Calculated properties

1. O loss from CH3NC(CH3)(O)NCH3* to give Me-amd* + O* on the Co(0001) facet, Me-amd: N,N'-dimethylacetamidinate: rev-vdW-DF2 (remark: this method missed its lab check) activation barrier from the adsorbed reactant 0.17 eV
2. the reaction CH3CH(CH3)N* → CH3C(CH3)N* + H* on Al/Cu-terminated η2-CuAl(001) (axes b < c < a): RPBE//rev-vdW-DF2 activation barrier from the adsorbed reactant 0.11 eV
3. elementary step AlH(CH3)2* → AlH(CH3)* + CH3* on Al3Sc(111) (Al/Sc termination) precovered with 4.3 N(CH3)2 per nm², A = 1.16 nm²: RPBE//rev-vdW-DF2 (remark: the barrier may be far too high, as the path may not begin at the reactant's lowest pose; the surface itself rearranges) activation barrier from the adsorbed reactant 1.83 eV, energy of the transition state relative to the gas-phase reactant 1.41 eV
4. surface reaction RuF5(a) → RuF4(a) + F(a) on the Al termination of RuAl(100) in the presence of 14.9 preadsorbed Al atoms per nm², A = 1.07 nm²: RPBE//rev-vdW-DF2 (remark: the surface itself rearranges; it may split as it lands; the layer is metastable; further bonds break past the saddle; the top lies below the separated reactants or products) activation barrier from the adsorbed reactant -0.07 eV
5. reaction Al(C2H5)(dmap)* → Al(dmap)* + C2H5* on Al/Cu-terminated θ-CuAl2(101), dmap: 1-dimethylamino-2-propoxide: rev-vdW-DF2 (remark: this method missed its lab check) activation barrier from the adsorbed reactant 0.92 eV
6. reaction Ru(cymene)(chd)* → Ru(cyclo[CH2CHCHCHCHCH])(cymene)* + H* on Ru(10-15) precovered with 5.9 CO per nm², 1.69 nm² cell, chd: 1,3-cyclohexadiene, cymene: p-cymene: RPBE//rev-vdW-DF2 (remark: an adsorbate's ring lies on the surface, and has nearly left its metal; the barrier may be too high, as the path starts above the reactants' lowest state; the reactant is unbound in this method, so this means little) activation barrier from the adsorbed reactant 0.55 eV
7. the reaction Ti(CH3CH(CH3)O)4* → Ti(CH3CH(CH3)O)3(CH3C(CH3)O)* + H* on Si-terminated C54-TiSi2(111) precovered with 3.3 N(CH3)2 per nm², 1.82 nm² cell: RPBE//rev-vdW-DF2 (remark: the reactant is unbound in this method, so this means little) activation barrier from the adsorbed reactant 1.75 eV
8. Rh(CH2CHCH2)(CO)2(ads) → Rh(CH2CCH2)(CO)2(ads) + H(ads) on Si-terminated RhSi(011), MnP structure with axes b < a < c, at an Rh precoverage of 20.2 nm⁻², A = 1.58 nm²: rev-vdW-DF2 (remark: this method missed its lab check on clean surfaces' barriers; an adsorbed state may be short-lived; it may split as it lands; the surface itself rearranges) activation barrier from the adsorbed reactant 0.91 eV
9. the reaction Rh(Me-amd)(CO)2* → Rh(CH3NC(CH3)NCH2)(CO)2* + H* on Rh(111) precovered with 5.7 NH per nm², 1.57 nm² cell, Me-amd: N,N'-dimethylacetamidinate: RPBE//rev-vdW-DF2 activation barrier from the adsorbed reactant 1.82 eV, energy of the transition state relative to the gas-phase reactant 1.56 eV, energy of the transition state less that on the clean surface, both relative to the gas 2.11 eV
10. SiH3Cl* → SiH3* + Cl* on Ru/Si-terminated CsCl-type RuSi(110) with 14.4 Si/nm² preadsorbed, A = 0.97 nm²: r2SCAN+rVV10//rev-vdW-DF2 (remark: the same calculation in rev-vdW-DF2 missed its lab check on clean surfaces' barriers) activation barrier from the adsorbed reactant 0.95 eV, energy of the transition state relative to the gas-phase reactant 0.63 eV
11. transfer of H from adsorbed Ir(Me-amd)(CO)2 to the surface, giving Ir(CH3NC(CH3)NCH2)(CO)2* and H*, on Ir(111) carrying 5.0 C2H5 per nm², 1.61 nm² cell, Me-amd: N,N'-dimethylacetamidinate: r2SCAN+rVV10//rev-vdW-DF2 (remark: the same calculation in rev-vdW-DF2 missed its lab check on clean surfaces' barriers) activation barrier from the adsorbed reactant 1.04 eV, energy of the transition state relative to the gas-phase reactant -0.93 eV, energy of the transition state less that on the clean surface, both relative to the gas 2.63 eV
12. the reaction CH2CHCH* → CH2CCH* + H* on Al-terminated Ni2Al3(10-11): RPBE//rev-vdW-DF2 activation barrier from the adsorbed reactant 1.39 eV
13. the reaction AlH(CH3)2* → Al(CH3)2* + H* on Al/Rh-terminated RhAl(110) precovered with 15.8 Rh per nm², 1.01 nm² cell: optB88-vdW//rev-vdW-DF2 (remark: the same calculation in rev-vdW-DF2 missed its lab check on clean surfaces' barriers; a bond is so stretched that an adsorbate may be little more than its pieces; a pose with a barely broken bond is lower; an adsorbed state may be short-lived; it may split as it lands; the top lies below the separated reactants or products) activation barrier from the adsorbed reactant 0.04 eV
14. the reaction Ir(acac)(CO)* → Ir(acac)* + CO* on Si-terminated IrSi(011) (axes b < a < c), acac: acetylacetonate: rev-vdW-DF2 (remark: this method missed its lab check) activation barrier from the adsorbed reactant 1.48 eV
15. elementary step MoF6* → MoF5* + F* on the Si termination of tetragonal MoSi2(112) at 6.5 nm⁻² Cl precoverage, A = 1.24 nm²: optB88-vdW//rev-vdW-DF2 (remark: the same calculation in rev-vdW-DF2 missed its lab check on clean surfaces' barriers; the surface itself rearranges; the layer rearranges into a higher form than its reference, and a lower one may exist; may include a further rebuilding of the surface) activation barrier from the adsorbed reactant 0.20 eV
16. the reaction Ni(dmap)2* → Ni(dmap)* + dmap* on Ni/Si-terminated NiSi(010) (axes b < a < c), dmap: 1-dimethylamino-2-propoxide: rev-vdW-DF2 (remark: this method missed its lab check) activation barrier from the adsorbed reactant 0.04 eV, energy of the transition state relative to the gas-phase reactant -3.63 eV
17. reaction Hf(N(CH3)2)3(NH2)* → Hf(N(CH3)2)3(NH)* + H* on Hf/N-terminated HfN(100): optB88-vdW//rev-vdW-DF2 (remark: the same calculation in rev-vdW-DF2 missed its lab check) activation barrier from the adsorbed reactant 1.27 eV
18. Ni(CH2CHCH)* dissociation to Ni* + CH2CHCH* over Al-terminated NiAl(100): r2SCAN+rVV10//rev-vdW-DF2 (remark: the same calculation in rev-vdW-DF2 missed its lab check) activation barrier from the adsorbed reactant 0.66 eV
19. Mo(N(CH3)2)4* → Mo(CH3NCH2)(N(CH3)2)3* + H* on Mo(110) with 5.7 CH3 nm⁻² preadsorbed, A = 1.75 nm²: optB88-vdW//rev-vdW-DF2 (remark: the same calculation in rev-vdW-DF2 missed its lab check on clean surfaces' barriers) activation barrier from the adsorbed reactant 0.38 eV, energy of the transition state less that on the clean surface, both relative to the gas 3.00 eV
20. the reaction H2* → 2 H* on Al-terminated Al3Ta(110) precovered with 21.5 H per nm², 1.4 nm² cell: r2SCAN+rVV10//rev-vdW-DF2 (remark: the same calculation in rev-vdW-DF2 missed its lab check on clean surfaces' barriers; the barrier may be too high, as the path starts above the reactants' lowest state; the layer rearranges into a higher form than its reference, and a lower one may exist; the layer is metastable) activation barrier from the adsorbed reactant 1.35 eV, energy of the transition state relative to the gas-phase reactant 1.28 eV, energy of the transition state less that on the clean surface, both relative to the gas 0.32 eV
21. elementary step SiH3Cl* → SiH3* + Cl* on the Si termination of tetragonal WSi2(112) at 16.9 nm⁻² F precoverage, A = 1.24 nm²: optB88-vdW//rev-vdW-DF2 (remark: the same calculation in rev-vdW-DF2 missed its lab check on clean surfaces' barriers; the surface itself rearranges; the layer has a lower arrangement that the search missed; the layer rearranges into a higher form than its reference, and a lower one may exist; may include a further rebuilding of the surface) activation barrier from the adsorbed reactant 4.05 eV
22. elementary step Si3H8* ⟶ SiH3SiH2* + SiH3* on TaSi2(10-12) (Si termination) precovered with 7.9 CH3/nm², A = 1.53 nm²: RPBE//rev-vdW-DF2 (remark: the surface itself rearranges; the layer rearranges into a lower form than its reference; an adsorbed state may be short-lived; it may split as it lands; the layer has a lower arrangement that the search missed; counts from the reactant's rearranged layer; the top may be too high, as its layer is in a higher form than the reactant's; further bonds break past the saddle; the reactant is unbound in this method, so this means little) activation barrier from the adsorbed reactant 2.27 eV
23. dissociation of adsorbed CH2NC into adsorbed CH2 and CN on the Si-terminated Mo5Si3(110) surface: RPBE//rev-vdW-DF2 activation barrier from the adsorbed reactant 1.40 eV
24. surface reaction MoF5(a) → MoF4(a) + F(a) on the Si termination of Mo3Si(110) in the presence of 8.9 preadsorbed Si atoms per nm², A = 1.35 nm²: rev-vdW-DF2 (remark: this method missed its lab check on clean surfaces' barriers) activation barrier from the adsorbed reactant 0.22 eV, energy of the transition state relative to the gas-phase reactant -1.66 eV, energy of the transition state less that on the clean surface, both relative to the gas 1.03 eV
25. the reaction SiCl4* → SiCl3* + Cl* on Si-terminated PtSi(011) (axes b < a < c) precovered with 5.7 Cl per nm², 1.58 nm² cell: rev-vdW-DF2 (remark: this method missed its lab check on clean surfaces' barriers; the surface itself rearranges; the barrier may be too high, as the path starts above the reactants' lowest state; the saddle has no imaginary mode on a rigid slab; the layer rearranges into a higher form than its reference, and a lower one may exist) activation barrier from the adsorbed reactant 2.10 eV
26. reaction Si3H8* → SiH3SiH2SiH2* + H* on Si-terminated CoSi2(111) precovered with 2.7 Me-amd per nm², 1.49 nm² cell, Me-amd: N,N'-dimethylacetamidinate: rev-vdW-DF2 (remark: this method missed its lab check on clean surfaces' barriers; the layer has a lower arrangement that the search missed) activation barrier from the adsorbed reactant 0.74 eV, energy of the transition state relative to the gas-phase reactant 0.23 eV
27. surface reaction Si2Cl6(a) → SiCl2SiCl3(a) + Cl(a) on the Si termination of NbSi2(10-12) in the presence of 13.7 preadsorbed Si atoms per nm², A = 1.53 nm²: RPBE//rev-vdW-DF2 (remark: the layer has a lower arrangement that the search missed; the reactant is unbound in this method, so this means little) activation barrier from the adsorbed reactant 0.54 eV
28. AlHBr* → AlBr* + H* on the Al-terminated D0₂₃ ZrAl3(110) surface: r2SCAN+rVV10//rev-vdW-DF2 (remark: the same calculation in rev-vdW-DF2 missed its lab check) activation barrier from the adsorbed reactant 0.31 eV
29. reaction NiCp(NO)* → Ni(cyclo[CCHCHCHCH])(NO)* + H* on Ni-terminated δ-Ni2Si(100) (axes b < a < c) precovered with 7.6 H per nm², A = 1.05 nm²: optB88-vdW//rev-vdW-DF2 (remark: the same calculation in rev-vdW-DF2 missed its lab check on clean surfaces' barriers; the layer rearranges into a higher form than its reference, and a lower one may exist; the barrier may be too high, as the path starts above the reactants' lowest state) activation barrier from the adsorbed reactant 1.78 eV